Relaxed structures from a DFT study of CH3N(CH)CH2 adsorbed on Al-terminated Ni2Al3(10-11)

They can include metastable forms and reference structures, such as a clean host or a free molecule. Learned potentials proposed many of the starting structures, and made any amorphous part.

A slab (Al60C3H6NNi30), relaxed in rev-vdW-DF2 with the first 50 atoms held:
100
Lattice="11.7163 0 0 -5.5533 10.3166 0 0 0 25" pbc="T T F"
Al 5.361 1.13 6
Al 1.908 3.193 6
Al -1.546 5.256 6
Al 6.716 7.32 6
Al 3.262 9.383 6
Al 2.685 0.572 6.107
Al 8.154 1.882 6.054
Al -0.769 2.635 6.107
Al 4.7 3.946 6.054
Al 7.493 4.698 6.107
Al 1.246 6.009 6.054
Al 4.039 6.762 6.107
Al -2.208 8.072 6.054
Al 0.585 8.825 6.107
Al 6.055 10.136 6.054
Ni 9.837 0.777 7.418
Ni 6.383 2.841 7.418
Ni 2.929 4.904 7.418
Ni -0.524 6.967 7.418
Ni -3.978 9.031 7.418
Ni 7.162 0.221 7.528
Ni 3.708 2.284 7.528
Ni 0.254 4.348 7.528
Ni -3.2 6.411 7.528
Ni 5.063 8.474 7.528
Al 2.598 0.427 8.839
Al -0.856 2.49 8.839
Al 7.407 4.553 8.839
Al 3.953 6.617 8.839
Al 0.499 8.68 8.839
Al 5.391 1.179 8.892
Al 8.184 1.932 8.946
Al 1.937 3.243 8.892
Al 4.73 3.995 8.946
Al -1.517 5.306 8.892
Al 1.276 6.059 8.946
Al 6.746 7.369 8.892
Al -2.178 8.122 8.946
Al 3.292 9.433 8.892
Al 6.085 10.185 8.946
Ni 7.074 0.074 10.257
Ni 3.62 2.138 10.257
Ni 0.166 4.201 10.257
Ni -3.287 6.264 10.257
Ni 4.975 8.328 10.257
Ni 0.945 1.582 10.366
Ni 9.207 3.645 10.366
Ni 5.753 5.708 10.366
Ni 2.299 7.771 10.366
Ni -1.155 9.835 10.366
Al 8.103 1.787 11.62
Al 4.636 3.866 11.648
Al -2.245 7.983 11.642
Al 6.01 10.057 11.637
Al 2.608 0.451 11.717
Al 7.41 4.562 11.688
Al 1.181 5.905 11.701
Al 3.964 6.613 11.687
Al 0.498 8.694 11.705
Al 5.414 1.223 11.76
Al -0.821 2.546 11.756
Al 1.965 3.287 11.784
Al -1.505 5.347 11.793
Al 6.773 7.414 11.762
Al 3.316 9.462 11.755
Ni 9.087 3.437 13.148
Ni 2.227 7.638 13.133
Ni 9.856 0.804 13.217
Ni 0.818 1.427 13.246
Ni 5.689 5.527 13.179
Ni -1.28 9.664 13.194
Ni 6.404 2.941 13.259
Ni 2.942 5.013 13.274
Ni -0.426 7.021 13.299
Ni -3.899 9.094 13.266
Al 7.95 1.595 14.376
Al 4.526 3.751 14.431
Al 7.619 4.761 14.435
Al 4.138 6.853 14.409
Al -2.321 7.746 14.418
Al 0.618 8.938 14.443
Al 5.893 9.815 14.393
Al 2.686 0.636 14.481
Al 5.291 1.157 14.458
Al 1.877 3.232 14.532
Al -1.376 5.132 14.501
Al 6.763 7.276 14.467
Al 3.241 9.36 14.478
Al -0.917 2.431 14.568
Al 1.306 6.12 14.693
C -0.506 3.841 15.871
N 0.942 3.896 16.265
C 1.347 5.314 16.541
H -1.141 3.929 16.775
H 2.371 5.317 16.953
H 0.886 1.988 17.189
H 0.66 5.734 17.298
C 1.196 3.016 17.431
H 2.268 3.027 17.675
H 0.616 3.376 18.297

A slab (Al60C3H6NNi30), relaxed in rev-vdW-DF2 with the first 50 atoms held:
100
Lattice="11.7163 0 0 -5.5533 10.3166 0 0 0 25" pbc="T T F"
Al 5.361 1.13 6
Al 1.908 3.193 6
Al -1.546 5.256 6
Al 6.716 7.32 6
Al 3.262 9.383 6
Al 2.685 0.572 6.107
Al 8.154 1.882 6.054
Al -0.769 2.635 6.107
Al 4.7 3.946 6.054
Al 7.493 4.698 6.107
Al 1.246 6.009 6.054
Al 4.039 6.762 6.107
Al -2.208 8.072 6.054
Al 0.585 8.825 6.107
Al 6.055 10.136 6.054
Ni 9.837 0.777 7.418
Ni 6.383 2.841 7.418
Ni 2.929 4.904 7.418
Ni -0.524 6.967 7.418
Ni -3.978 9.031 7.418
Ni 7.162 0.221 7.528
Ni 3.708 2.284 7.528
Ni 0.254 4.348 7.528
Ni -3.2 6.411 7.528
Ni 5.063 8.474 7.528
Al 2.598 0.427 8.839
Al -0.856 2.49 8.839
Al 7.407 4.553 8.839
Al 3.953 6.617 8.839
Al 0.499 8.68 8.839
Al 5.391 1.179 8.892
Al 8.184 1.932 8.946
Al 1.937 3.243 8.892
Al 4.73 3.995 8.946
Al -1.517 5.306 8.892
Al 1.276 6.059 8.946
Al 6.746 7.369 8.892
Al -2.178 8.122 8.946
Al 3.292 9.433 8.892
Al 6.085 10.185 8.946
Ni 7.074 0.074 10.257
Ni 3.62 2.138 10.257
Ni 0.166 4.201 10.257
Ni -3.287 6.264 10.257
Ni 4.975 8.328 10.257
Ni 0.945 1.582 10.366
Ni 9.207 3.645 10.366
Ni 5.753 5.708 10.366
Ni 2.299 7.771 10.366
Ni -1.155 9.835 10.366
Al 8.114 1.779 11.642
Al 4.651 3.871 11.646
Al 1.198 5.912 11.625
Al -2.281 7.988 11.633
Al 2.601 0.444 11.709
Al 5.419 1.224 11.743
Al -0.843 2.496 11.707
Al 7.42 4.581 11.716
Al -1.496 5.346 11.746
Al 3.968 6.643 11.724
Al 0.51 8.702 11.69
Al 6.004 10.041 11.669
Al 1.966 3.282 11.774
Al 6.751 7.405 11.829
Al 3.32 9.454 11.806
Ni 9.109 3.472 13.137
Ni 2.159 7.573 13.143
Ni -1.24 9.677 13.12
Ni 0.85 1.422 13.198
Ni 6.428 2.895 13.231
Ni 5.65 5.543 13.241
Ni -0.488 7.03 13.21
Ni 9.901 0.843 13.298
Ni 2.981 4.987 13.286
Ni -3.94 9.104 13.282
Al 5.42 1.061 14.438
Al 4.554 3.655 14.422
Al -1.662 5.299 14.437
Al 1.052 5.733 14.398
Al -2.265 7.934 14.422
Al 2.746 0.611 14.471
Al 8.058 1.718 14.453
Al -0.746 2.731 14.464
Al 1.905 3.17 14.486
Al 7.491 4.617 14.5
Al 4.063 6.838 14.472
Al 0.559 8.8 14.461
Al 3.093 9.444 14.515
Al 5.975 9.964 14.518
Al 6.927 7.168 14.626
C 4.161 8.362 15.81
N 5.47 8.972 16.227
C 6.471 7.888 16.477
H 3.602 8.047 16.715
H -4.338 8.336 16.922
H 10.093 0.319 17.158
H 6.038 7.176 17.203
C 5.284 9.861 17.399
H 0.078 0.019 17.659
H 4.925 9.268 18.257

A slab (Al60C3H6NNi30), relaxed in rev-vdW-DF2 with the first 50 atoms held:
100
Lattice="11.7163 0 0 -5.5533 10.3166 0 0 0 25" pbc="T T F"
Al 5.361 1.13 6
Al 1.908 3.193 6
Al -1.546 5.256 6
Al 6.716 7.32 6
Al 3.262 9.383 6
Al 2.685 0.572 6.107
Al 8.154 1.882 6.054
Al -0.769 2.635 6.107
Al 4.7 3.946 6.054
Al 7.493 4.698 6.107
Al 1.246 6.009 6.054
Al 4.039 6.762 6.107
Al -2.208 8.072 6.054
Al 0.585 8.825 6.107
Al 6.055 10.136 6.054
Ni 9.837 0.777 7.418
Ni 6.383 2.841 7.418
Ni 2.929 4.904 7.418
Ni -0.524 6.967 7.418
Ni -3.978 9.031 7.418
Ni 7.162 0.221 7.528
Ni 3.708 2.284 7.528
Ni 0.254 4.348 7.528
Ni -3.2 6.411 7.528
Ni 5.063 8.474 7.528
Al 2.598 0.427 8.839
Al -0.856 2.49 8.839
Al 7.407 4.553 8.839
Al 3.953 6.617 8.839
Al 0.499 8.68 8.839
Al 5.391 1.179 8.892
Al 8.184 1.932 8.946
Al 1.937 3.243 8.892
Al 4.73 3.995 8.946
Al -1.517 5.306 8.892
Al 1.276 6.059 8.946
Al 6.746 7.369 8.892
Al -2.178 8.122 8.946
Al 3.292 9.433 8.892
Al 6.085 10.185 8.946
Ni 7.074 0.074 10.257
Ni 3.62 2.138 10.257
Ni 0.166 4.201 10.257
Ni -3.287 6.264 10.257
Ni 4.975 8.328 10.257
Ni 0.945 1.582 10.366
Ni 9.207 3.645 10.366
Ni 5.753 5.708 10.366
Ni 2.299 7.771 10.366
Ni -1.155 9.835 10.366
Al 8.1 1.801 11.647
Al 1.191 5.947 11.637
Al 6.025 10.055 11.623
Al 2.602 0.477 11.731
Al -0.841 2.515 11.702
Al 4.667 3.849 11.655
Al 3.964 6.627 11.703
Al -2.275 7.96 11.669
Al 5.415 1.198 11.822
Al 1.957 3.309 11.751
Al 7.427 4.589 11.75
Al -1.48 5.338 11.763
Al 6.752 7.412 11.759
Al 0.534 8.726 11.753
Al 3.341 9.474 11.756
Ni -1.286 9.684 13.038
Ni 9.921 0.877 13.226
Ni 0.817 1.401 13.218
Ni 9.086 3.465 13.207
Ni 5.649 5.503 13.229
Ni 2.21 7.577 13.223
Ni -3.905 9.083 13.225
Ni 6.425 2.879 13.296
Ni 2.991 5.006 13.259
Ni -0.51 7.065 13.271
Al 5.881 9.768 14.344
Al 8.001 1.572 14.413
Al -0.728 2.775 14.442
Al 1.902 3.183 14.431
Al 4.503 3.592 14.418
Al -1.716 5.366 14.442
Al 1.027 5.698 14.377
Al 4.158 6.889 14.441
Al 6.913 7.22 14.435
Al 3.246 9.4 14.448
Al 2.628 0.584 14.573
Al 5.312 0.99 14.608
Al 7.455 4.622 14.559
Al -2.182 8.122 14.647
Al 0.622 8.764 14.559
C -0.241 9.785 16.039
N -1.604 9.173 16.345
C -2.648 10.244 16.488
H -3.568 9.787 16.896
H 0.275 10 16.991
H 3.271 0.684 17.206
H -0.743 7.55 17.403
C -1.509 8.325 17.557
H -2.48 7.847 17.752
H -1.228 8.943 18.427
